Relaxed structures from a DFT study of N on Si's site at the Si core of the Frank partial of vacancy type in SiC (P63mc)

They can include metastable forms and reference structures, such as a clean host or a free molecule. Learned potentials proposed many of the starting structures, and made any amorphous part.

The defect in the perfect supercell (C384NSi383, net moment 1 μB), relaxed in r2SCAN:
768
Lattice="15.992 -20.1532 0 15.992 20.1532 0 0 0 12.3107" pbc="T T T"
C 16.011 -18.339 0.035
Si 17.769 -17.661 0.015
C 17.769 -15.759 0.009
Si 15.995 -15.13 0.008
C 10.662 -13.23 0.001
C 15.993 -13.238 0.004
C 21.323 -13.231 0.003
Si 14.217 -12.604 0.003
Si 19.546 -12.601 0.003
C 8.883 -10.701 0.001
C 14.215 -10.707 0.002
C 19.546 -10.706 0.001
Si 10.661 -10.079 0.001
Si 15.992 -10.082 0.002
Si 21.322 -10.08 0
C 10.659 -8.19 0.002
C 15.991 -8.193 0.001
Si 7.099 -7.551 0.003
Si 12.436 -7.56 0.002
Si 17.768 -7.561 0
C 7.09 -5.654 0.007
C 12.434 -5.664 0.002
Si 5.307 -5.026 0.008
Si 10.656 -5.039 0.004
Si 15.991 -5.041 0
C 10.655 -3.15 0.005
C 15.991 -3.152 0
C 5.273 -3.139 0.033
Si 3.472 -2.495 0.028
Si 8.877 -2.518 0.009
Si 14.214 -2.521 0.002
C 3.547 -0.615 0.013
C 8.883 -0.624 0.008
C 14.216 -0.625 0.002
C 30.203 -0.647 0.001
Si 5.328 -0.001 0.011
Si 10.661 -0.001 0.005
Si 15.993 -0.001 0
C 5.33 1.885 0.009
C 10.662 1.888 0.003
C 15.993 1.888 0
C 26.655 1.885 0
Si 7.108 2.518 0.006
Si 12.439 2.519 0.001
Si 17.77 2.519 -0.001
Si 28.433 2.512 0.002
C 7.108 4.412 0.004
C 12.439 4.414 0
C 23.1 4.414 -0.001
C 28.431 4.407 0.003
Si 5.33 5.032 0.005
Si 10.662 5.037 0.001
Si 21.323 5.039 -0.001
Si 26.655 5.034 0.001
C 10.662 6.926 -0.001
C 21.322 6.928 -0.001
Si 8.885 7.557 0
Si 24.877 7.557 0
Si 21.318 10.084 0.002
C 21.313 11.977 0.005
Si 16.01 20.034 0.033
Si 15.112 -17.662 1.547
C 15.108 -15.76 1.544
Si 13.33 -15.126 1.542
Si 18.657 -15.125 1.544
C 13.329 -13.235 1.541
C 18.657 -13.235 1.542
Si 11.551 -12.6 1.54
Si 16.881 -12.603 1.542
C 11.55 -10.705 1.54
C 16.88 -10.707 1.54
C 22.211 -10.703 1.538
Si 7.994 -10.075 1.539
Si 13.327 -10.081 1.54
Si 18.657 -10.081 1.54
C 7.991 -8.185 1.54
C 13.325 -8.192 1.54
C 18.657 -8.192 1.538
C 23.988 -8.189 1.534
Si 9.769 -7.557 1.54
Si 15.102 -7.561 1.54
Si 20.434 -7.56 1.536
Si 25.766 -7.557 1.531
C 9.765 -5.662 1.542
C 15.101 -5.665 1.539
C 20.434 -5.665 1.535
C 25.766 -5.663 1.529
Si 7.987 -5.035 1.543
Si 13.324 -5.041 1.54
Si 18.657 -5.041 1.537
Si 23.989 -5.04 1.532
C 13.324 -3.152 1.541
C 18.657 -3.152 1.537
C 23.99 -3.151 1.533
C 29.328 -3.152 1.52
C 7.983 -3.147 1.545
Si 11.547 -2.52 1.542
Si 16.88 -2.521 1.539
Si 22.213 -2.521 1.535
Si 27.55 -2.521 1.527
C 11.55 -0.625 1.543
C 16.881 -0.626 1.539
C 22.213 -0.625 1.536
C 27.547 -0.626 1.535
Si 7.996 0 1.546
Si 13.327 -0.001 1.541
Si 18.658 -0.001 1.538
Si 23.99 -0.002 1.536
Si 29.324 -0.005 1.533
C 7.997 1.888 1.545
C 13.328 1.888 1.54
C 18.658 1.888 1.538
C 23.989 1.887 1.537
C 29.322 1.881 1.54
Si 4.441 2.506 1.549
Si 9.774 2.519 1.542
Si 15.105 2.519 1.538
Si 20.435 2.519 1.537
Si 25.767 2.517 1.538
C 4.44 4.403 1.545
C 9.774 4.414 1.54
C 15.104 4.414 1.537
C 20.435 4.414 1.538
C 25.765 4.412 1.54
Si 7.997 5.038 1.541
Si 13.328 5.038 1.538
Si 18.658 5.039 1.537
Si 23.989 5.037 1.538
C 7.997 6.926 1.539
C 13.328 6.927 1.536
C 18.657 6.928 1.537
C 23.988 6.927 1.539
Si 6.22 7.555 1.54
Si 11.551 7.559 1.537
Si 16.881 7.559 1.535
Si 22.21 7.56 1.538
C 11.551 9.454 1.534
C 16.88 9.455 1.533
C 22.209 9.456 1.538
Si 7.996 10.075 1.536
Si 13.328 10.079 1.532
Si 18.655 10.081 1.535
C 13.329 11.968 1.529
C 18.65 11.97 1.535
Si 15.106 12.604 1.527
Si 20.415 12.619 1.54
C 15.109 14.5 1.52
C 20.394 14.535 1.545
Si 13.332 15.116 1.523
Si 18.595 15.163 1.545
C 2.495 -3.04 1.628
Si 6.203 -2.514 1.552
C 0.942 -0.831 1.631
C 6.217 -0.621 1.551
Si 2.683 -0.036 1.576
C 2.659 1.859 1.556
N 17.046 17.743 1.82
Si 16.028 15.163 3.021
C 16.154 17.113 2.967
Si 14.277 17.657 3.011
C 16.007 -18.295 3.08
Si 17.774 -17.644 3.09
C 17.771 -15.749 3.084
Si 15.994 -15.126 3.081
C 10.662 -13.229 3.079
C 15.992 -13.236 3.08
C 21.323 -13.23 3.079
Si 14.216 -12.602 3.08
Si 19.546 -12.6 3.08
C 8.883 -10.7 3.078
C 14.215 -10.706 3.079
C 19.545 -10.705 3.078
Si 10.661 -10.079 3.078
Si 15.992 -10.082 3.079
Si 21.322 -10.079 3.077
C 10.659 -8.19 3.079
C 15.991 -8.192 3.078
C 21.322 -8.191 3.075
Si 7.102 -7.553 3.078
Si 12.436 -7.56 3.079
Si 17.768 -7.561 3.077
Si 23.099 -7.559 3.073
C 7.097 -5.658 3.08
C 12.435 -5.664 3.079
C 17.768 -5.665 3.076
C 23.1 -5.664 3.071
Si 5.318 -5.029 3.083
Si 10.657 -5.04 3.08
Si 15.991 -5.041 3.078
Si 21.323 -5.041 3.074
Si 26.657 -5.039 3.066
C 10.657 -3.151 3.081
C 15.991 -3.152 3.078
C 21.323 -3.152 3.074
C 26.661 -3.151 3.065
C 5.319 -3.144 3.088
Si 3.547 -2.497 3.12
Si 8.88 -2.518 3.083
Si 14.214 -2.521 3.079
Si 19.546 -2.521 3.076
Si 24.882 -2.52 3.07
C 3.576 -0.615 3.115
C 8.885 -0.624 3.085
C 14.215 -0.625 3.079
C 19.547 -0.625 3.076
C 24.88 -0.625 3.074
C 30.218 -0.616 3.072
Si 5.344 0.005 3.097
Si 10.662 -0.001 3.082
Si 15.992 -0.001 3.078
Si 21.324 -0.001 3.075
Si 26.657 -0.002 3.073
C 5.336 1.89 3.089
C 10.663 1.888 3.081
C 15.993 1.888 3.077
C 21.324 1.888 3.076
C 26.656 1.886 3.077
Si 7.112 2.521 3.084
Si 12.44 2.519 3.079
Si 17.77 2.519 3.077
Si 23.101 2.519 3.076
Si 28.433 2.514 3.078
C 7.109 4.414 3.081
C 12.439 4.414 3.077
C 17.77 4.415 3.076
C 23.1 4.414 3.077
C 28.432 4.408 3.08
Si 5.331 5.034 3.082
Si 10.663 5.039 3.078
Si 15.993 5.039 3.076
Si 21.323 5.039 3.076
Si 26.655 5.035 3.078
C 10.663 6.928 3.076
C 15.992 6.928 3.075
C 21.323 6.928 3.076
Si 8.886 7.558 3.077
Si 14.216 7.56 3.074
Si 19.546 7.56 3.075
Si 24.877 7.557 3.078
C 8.886 9.452 3.075
C 14.216 9.455 3.071
C 19.544 9.456 3.074
Si 10.663 10.078 3.073
Si 15.992 10.08 3.071
Si 21.319 10.084 3.074
C 10.663 11.966 3.07
C 15.994 11.97 3.065
C 21.315 11.977 3.073
Si 12.44 12.6 3.066
Si 17.767 12.601 3.073
C 12.442 14.494 3.062
C 17.772 14.495 3.082
Si 16.012 20.117 3.11
Si 15.11 -17.648 4.621
C 15.108 -15.751 4.619
Si 13.329 -15.123 4.619
Si 18.659 -15.119 4.622
C 13.328 -13.233 4.619
C 18.657 -13.231 4.619
Si 11.55 -12.599 4.618
Si 16.88 -12.602 4.619
C 11.549 -10.704 4.618
C 16.88 -10.706 4.618
C 22.211 -10.703 4.616
Si 7.994 -10.076 4.616
Si 13.326 -10.081 4.618
Si 18.657 -10.081 4.617
C 7.992 -8.187 4.616
C 13.325 -8.191 4.618
C 18.656 -8.192 4.616
C 23.989 -8.189 4.611
Si 9.77 -7.558 4.618
Si 15.102 -7.561 4.617
Si 20.434 -7.56 4.614
Si 25.766 -7.557 4.608
C 9.768 -5.663 4.619
C 15.101 -5.665 4.617
C 20.433 -5.665 4.613
C 25.767 -5.663 4.604
Si 7.991 -5.038 4.62
Si 13.324 -5.041 4.618
Si 18.656 -5.041 4.615
Si 23.99 -5.04 4.608
C 13.324 -3.152 4.618
C 18.657 -3.152 4.615
C 23.991 -3.151 4.608
C 2.683 -3.145 4.648
C 7.993 -3.15 4.622
C 29.371 -3.141 4.57
Si 6.218 -2.516 4.629
Si 11.547 -2.52 4.62
Si 16.879 -2.521 4.616
Si 22.213 -2.52 4.612
Si 27.568 -2.518 4.591
C 6.228 -0.622 4.632
C 11.55 -0.625 4.621
C 16.881 -0.626 4.617
C 22.213 -0.625 4.614
C 27.55 -0.625 4.61
Si 2.678 0.011 4.642
Si 8.002 0.001 4.626
Si 13.327 -0.001 4.619
Si 18.658 -0.001 4.615
Si 23.991 -0.002 4.612
Si 29.325 -0.003 4.614
C 2.672 1.893 4.632
C 7.999 1.889 4.623
C 13.328 1.888 4.618
C 18.658 1.888 4.615
C 23.99 1.887 4.615
C 29.323 1.884 4.617
Si 4.448 2.522 4.627
Si 9.776 2.52 4.62
Si 15.105 2.519 4.616
Si 20.435 2.519 4.615
Si 25.767 2.517 4.616
C 4.445 4.414 4.623
C 9.775 4.415 4.617
C 15.104 4.414 4.615
C 20.435 4.415 4.615
C 25.766 4.412 4.617
Si 7.998 5.038 4.619
Si 13.328 5.039 4.615
Si 18.658 5.039 4.615
Si 23.989 5.038 4.616
C 7.997 6.927 4.617
C 13.328 6.928 4.614
C 18.658 6.928 4.614
C 23.988 6.927 4.616
Si 6.22 7.556 4.617
Si 11.552 7.56 4.614
Si 16.881 7.56 4.613
Si 22.211 7.56 4.615
C 11.553 9.456 4.612
C 16.88 9.455 4.61
C 22.209 9.457 4.614
Si 7.997 10.076 4.614
Si 13.331 10.083 4.609
Si 18.657 10.08 4.613
C 13.335 11.976 4.604
C 18.656 11.97 4.613
Si 15.113 12.617 4.593
Si 20.432 12.601 4.618
C 15.126 14.533 4.575
C 20.434 14.495 4.623
Si 13.341 15.126 4.59
Si 18.661 15.12 4.624
Si 16.919 17.655 4.623
C 0.907 -0.616 4.651
C 23.099 -5.664 6.147
Si 26.66 -5.038 6.139
C 26.67 -3.15 6.133
Si 24.886 -2.52 6.142
C 24.881 -0.626 6.15
C 14.216 9.455 6.149
Si 15.991 10.082 6.146
C 10.665 11.967 6.146
C 15.991 11.975 6.139
Si 12.442 12.601 6.142
C 12.447 14.497 6.131
Si 15.998 15.123 6.137
C 16.002 17.007 6.132
Si 14.229 17.636 6.135
C 15.996 -18.266 6.166
Si 17.772 -17.633 6.168
C 17.771 -15.741 6.163
Si 15.993 -15.122 6.161
C 10.662 -13.229 6.156
C 15.991 -13.233 6.158
C 21.323 -13.228 6.158
Si 14.215 -12.601 6.158
Si 19.546 -12.599 6.158
C 8.883 -10.701 6.155
C 14.214 -10.705 6.157
C 19.545 -10.704 6.156
Si 10.66 -10.079 6.156
Si 15.991 -10.082 6.157
Si 21.322 -10.079 6.155
C 10.659 -8.19 6.157
C 15.991 -8.192 6.156
C 21.322 -8.191 6.153
Si 7.106 -7.557 6.157
Si 12.436 -7.56 6.157
Si 17.768 -7.561 6.155
Si 23.099 -7.559 6.15
C 7.106 -5.662 6.16
C 12.435 -5.665 6.157
C 17.767 -5.665 6.154
Si 5.331 -5.037 6.163
Si 10.658 -5.04 6.158
Si 15.99 -5.041 6.156
Si 21.323 -5.041 6.151
C 10.659 -3.152 6.16
C 15.99 -3.152 6.156
C 21.323 -3.152 6.15
C 5.337 -3.149 6.17
Si 3.565 -2.516 6.179
Si 8.883 -2.519 6.163
Si 14.213 -2.521 6.157
Si 19.546 -2.521 6.153
C 3.563 -0.622 6.175
C 8.887 -0.625 6.164
C 14.215 -0.626 6.157
C 19.547 -0.625 6.154
C 30.214 -0.624 6.153
Si 0.006 0.002 6.174
Si 5.338 0.002 6.17
Si 10.663 -0.001 6.161
Si 15.992 -0.002 6.156
Si 21.324 -0.001 6.152
Si 26.658 -0.003 6.15
C 5.335 1.889 6.165
C 10.663 1.888 6.159
C 15.993 1.888 6.155
C 21.324 1.888 6.154
C 26.657 1.886 6.154
Si 7.111 2.52 6.162
Si 12.44 2.519 6.157
Si 17.77 2.519 6.154
Si 23.101 2.519 6.154
Si 28.434 2.515 6.157
C 7.11 4.414 6.159
C 12.44 4.414 6.155
C 17.77 4.415 6.154
C 23.101 4.414 6.155
C 28.433 4.41 6.158
Si 5.333 5.038 6.16
Si 10.663 5.039 6.156
Si 15.993 5.039 6.153
Si 21.324 5.039 6.154
Si 26.655 5.035 6.156
C 10.662 6.927 6.153
C 15.992 6.928 6.152
C 21.323 6.928 6.154
Si 8.886 7.558 6.155
Si 14.216 7.56 6.152
Si 19.546 7.559 6.153
Si 24.877 7.557 6.155
C 8.886 9.453 6.153
C 19.545 9.454 6.152
Si 10.663 10.078 6.15
Si 21.321 10.078 6.154
C 21.321 11.967 6.155
Si 17.769 12.6 6.152
C 17.771 14.494 6.155
Si 15.105 -17.639 7.705
C 15.105 -15.745 7.702
Si 13.328 -15.12 7.698
Si 18.659 -15.118 7.701
C 13.327 -13.231 7.697
C 18.657 -13.23 7.698
Si 11.55 -12.599 7.696
Si 16.879 -12.603 7.699
C 11.548 -10.703 7.696
C 16.879 -10.707 7.697
C 22.211 -10.702 7.694
Si 7.995 -10.077 7.695
Si 13.326 -10.081 7.696
Si 18.657 -10.081 7.695
C 7.994 -8.188 7.697
C 13.325 -8.191 7.696
C 18.657 -8.192 7.694
C 23.989 -8.189 7.688
Si 9.771 -7.559 7.697
Si 15.102 -7.561 7.695
Si 20.434 -7.56 7.692
Si 25.766 -7.557 7.685
C 9.77 -5.664 7.698
C 15.101 -5.665 7.695
C 20.434 -5.665 7.69
C 25.767 -5.663 7.679
Si 7.994 -5.039 7.7
Si 13.324 -5.041 7.696
Si 18.657 -5.041 7.692
Si 23.99 -5.04 7.684
C 7.995 -3.15 7.704
C 13.323 -3.152 7.697
C 18.657 -3.152 7.692
C 23.991 -3.151 7.681
C 29.321 -3.15 7.669
C 2.668 -3.149 7.705
Si 6.221 -2.518 7.709
Si 11.546 -2.521 7.7
Si 16.88 -2.521 7.694
Si 22.213 -2.52 7.687
Si 27.545 -2.521 7.679
C 0.893 -0.626 7.705
C 6.223 -0.624 7.708
C 11.55 -0.625 7.7
C 16.881 -0.626 7.694
C 22.213 -0.625 7.691
C 27.545 -0.626 7.689
Si 2.668 -0.001 7.709
Si 7.998 0 7.703
Si 13.327 -0.002 7.697
Si 18.658 -0.001 7.693
Si 23.991 -0.002 7.69
Si 29.322 -0.005 7.693
C 2.668 1.887 7.705
C 7.998 1.888 7.7
C 13.328 1.887 7.695
C 18.658 1.888 7.693
C 23.991 1.887 7.692
C 29.322 1.883 7.697
Si 4.445 2.519 7.703
Si 9.775 2.519 7.698
Si 15.104 2.519 7.694
Si 20.436 2.519 7.693
Si 25.768 2.517 7.693
C 4.444 4.413 7.699
C 9.774 4.414 7.695
C 15.104 4.414 7.693
C 20.435 4.415 7.693
C 25.767 4.412 7.695
Si 7.998 5.038 7.697
Si 13.328 5.038 7.693
Si 18.658 5.039 7.693
Si 23.99 5.037 7.694
C 7.997 6.926 7.695
C 13.327 6.927 7.691
C 18.658 6.928 7.692
C 23.988 6.926 7.694
Si 6.22 7.557 7.696
Si 11.55 7.558 7.692
Si 16.881 7.559 7.689
Si 22.211 7.559 7.694
C 11.55 9.453 7.689
C 16.88 9.454 7.685
C 22.21 9.454 7.694
Si 7.996 10.076 7.691
Si 13.327 10.077 7.687
Si 18.656 10.078 7.69
C 13.326 11.966 7.682
C 18.656 11.967 7.691
Si 15.103 12.598 7.68
Si 20.432 12.598 7.695
C 15.104 14.49 7.67
C 20.433 14.492 7.698
Si 13.328 15.115 7.675
Si 18.656 15.116 7.698
Si 16.884 17.633 7.681
C 15.996 -18.276 9.243
Si 17.77 -17.639 9.243
C 17.771 -15.745 9.239
Si 15.993 -15.128 9.243
C 10.662 -13.23 9.234
C 15.991 -13.237 9.239
C 21.323 -13.229 9.236
Si 14.215 -12.602 9.236
Si 19.546 -12.6 9.237
C 8.883 -10.701 9.235
C 14.214 -10.706 9.235
C 19.545 -10.705 9.235
Si 10.66 -10.079 9.235
Si 15.991 -10.082 9.235
Si 21.323 -10.08 9.233
C 10.658 -8.19 9.236
C 15.991 -8.193 9.234
C 21.323 -8.19 9.23
Si 7.104 -7.556 9.236
Si 12.436 -7.56 9.235
Si 17.768 -7.561 9.233
Si 23.1 -7.559 9.228
C 7.103 -5.661 9.238
C 12.434 -5.664 9.236
C 17.768 -5.665 9.232
C 23.101 -5.663 9.225
Si 5.325 -5.037 9.239
Si 10.656 -5.04 9.238
Si 15.991 -5.041 9.233
Si 21.324 -5.04 9.228
Si 26.652 -5.04 9.218
C 10.654 -3.151 9.241
C 15.991 -3.152 9.233
C 21.325 -3.151 9.228
C 26.647 -3.152 9.214
C 5.324 -3.149 9.245
Si 3.549 -2.519 9.248
Si 8.876 -2.519 9.245
Si 14.214 -2.521 9.235
Si 19.547 -2.521 9.23
Si 24.875 -2.521 9.222
C 3.555 -0.625 9.247
C 8.883 -0.625 9.242
C 14.215 -0.626 9.235
C 19.547 -0.625 9.231
C 24.878 -0.626 9.228
C 30.209 -0.631 9.231
Si 5.331 0 9.244
Si 10.661 -0.002 9.239
Si 15.993 -0.002 9.233
Si 21.324 -0.002 9.23
Si 26.656 -0.003 9.229
C 5.332 1.887 9.242
C 10.662 1.887 9.237
C 15.993 1.888 9.233
C 21.324 1.888 9.231
C 26.656 1.886 9.233
Si 7.109 2.519 9.239
Si 12.439 2.519 9.234
Si 17.77 2.519 9.232
Si 23.101 2.518 9.231
Si 28.435 2.513 9.237
C 7.109 4.413 9.236
C 12.439 4.414 9.232
C 17.77 4.414 9.232
C 23.101 4.414 9.232
C 28.433 4.408 9.237
Si 5.332 5.036 9.238
Si 10.662 5.037 9.233
Si 15.993 5.038 9.231
Si 21.324 5.039 9.232
Si 26.656 5.034 9.235
C 10.662 6.926 9.231
C 15.993 6.927 9.229
C 21.323 6.928 9.232
Si 8.885 7.557 9.233
Si 14.215 7.558 9.229
Si 19.545 7.559 9.231
Si 24.877 7.557 9.234
C 8.884 9.451 9.23
C 14.214 9.452 9.226
C 19.544 9.455 9.231
Si 10.661 10.075 9.228
Si 15.991 10.075 9.224
Si 21.32 10.078 9.233
C 10.66 11.963 9.224
C 15.991 11.961 9.219
C 21.319 11.967 9.235
Si 12.436 12.594 9.22
Si 17.765 12.597 9.229
C 12.434 14.487 9.212
C 17.765 14.491 9.231
Si 15.985 15.111 9.215
C 15.987 16.997 9.194
Si 14.212 17.626 9.215
Si 15.994 20.142 9.244
C 29.293 -3.157 10.739
C 15.091 14.47 10.741
Si 15.114 -17.672 10.794
C 15.11 -15.766 10.786
Si 13.332 -15.128 10.778
Si 18.657 -15.125 10.78
C 13.33 -13.237 10.775
C 18.657 -13.235 10.777
Si 11.552 -12.601 10.774
Si 16.88 -12.603 10.776
C 11.55 -10.705 10.774
C 16.88 -10.707 10.774
C 22.211 -10.703 10.772
Si 7.994 -10.075 10.774
Si 13.326 -10.081 10.774
Si 18.657 -10.081 10.773
C 7.991 -8.186 10.776
C 13.325 -8.192 10.774
C 18.657 -8.192 10.771
C 23.988 -8.19 10.767
Si 9.768 -7.557 10.775
Si 15.102 -7.561 10.773
Si 20.434 -7.56 10.77
Si 25.765 -7.558 10.764
C 9.765 -5.662 10.777
C 15.101 -5.665 10.773
C 20.434 -5.664 10.768
C 25.766 -5.663 10.761
Si 7.985 -5.037 10.78
Si 13.324 -5.041 10.774
Si 18.657 -5.041 10.77
Si 23.989 -5.04 10.764
C 2.651 -3.151 10.779
C 13.324 -3.152 10.775
C 18.658 -3.152 10.77
C 23.989 -3.151 10.764
C 7.976 -3.148 10.787
Si 6.192 -2.516 10.793
Si 11.547 -2.52 10.777
Si 16.88 -2.521 10.772
Si 22.212 -2.521 10.767
Si 27.532 -2.524 10.754
C 0.895 -0.647 10.774
C 6.215 -0.624 10.785
C 11.55 -0.625 10.777
C 16.881 -0.626 10.772
C 22.212 -0.625 10.769
C 27.542 -0.629 10.767
Si 2.661 -0.003 10.781
Si 7.994 -0.002 10.78
Si 13.327 -0.002 10.774
Si 18.659 -0.001 10.771
Si 23.99 -0.002 10.768
Si 29.323 -0.013 10.772
C 2.666 1.882 10.781
C 7.996 1.887 10.778
C 13.328 1.887 10.773
C 18.659 1.888 10.771
C 23.989 1.887 10.77
C 29.323 1.876 10.777
Si 4.442 2.516 10.78
Si 9.773 2.519 10.775
Si 15.105 2.519 10.772
Si 20.436 2.519 10.77
Si 25.767 2.517 10.771
C 4.443 4.41 10.777
C 9.774 4.413 10.773
C 15.104 4.414 10.77
C 20.435 4.414 10.771
C 25.766 4.412 10.773
Si 7.997 5.037 10.775
Si 13.328 5.038 10.771
Si 18.658 5.039 10.77
Si 23.989 5.037 10.772
C 7.997 6.925 10.773
C 13.327 6.926 10.769
C 18.658 6.928 10.77
C 23.988 6.927 10.772
Si 6.219 7.555 10.774
Si 11.55 7.557 10.77
Si 16.881 7.559 10.768
Si 22.21 7.56 10.772
C 11.548 9.45 10.767
C 16.879 9.453 10.766
C 22.208 9.457 10.774
Si 7.996 10.075 10.77
Si 13.324 10.074 10.765
Si 18.655 10.08 10.769
C 13.321 11.959 10.761
C 18.653 11.969 10.77
Si 15.097 12.588 10.754
Si 20.429 12.601 10.772
C 20.425 14.495 10.775
Si 13.322 15.111 10.75
Si 18.648 15.117 10.774
Si 16.866 17.615 10.75
C 15.894 16.939 12.138
C 21.322 -8.191 12.308
Si 23.1 -7.559 12.306
C 17.768 -5.665 12.309
C 23.1 -5.664 12.304
Si 21.323 -5.041 12.307
Si 26.655 -5.04 12.3
C 21.323 -3.152 12.307
C 26.654 -3.152 12.301
Si 19.546 -2.521 12.309
Si 24.878 -2.521 12.304
C 19.547 -0.626 12.309
C 24.878 -0.626 12.307
Si 21.324 -0.001 12.308
Si 26.656 -0.004 12.307
C 21.324 1.888 12.309
Si 23.101 2.519 12.309
C 17.77 4.414 12.309
Si 15.993 5.038 12.309
C 15.992 6.927 12.308
Si 14.216 7.558 12.307
Si 19.546 7.56 12.309
C 8.885 9.451 12.308
C 14.215 9.453 12.304
C 19.544 9.456 12.308
Si 10.662 10.076 12.306
Si 15.991 10.079 12.304
C 10.661 11.964 12.303
C 15.988 11.967 12.299
Si 12.439 12.596 12.3
Si 17.762 12.604 12.308
C 12.44 14.49 12.297
C 17.755 14.5 12.309
Si 15.976 15.118 12.278
Si 14.205 17.615 12.28
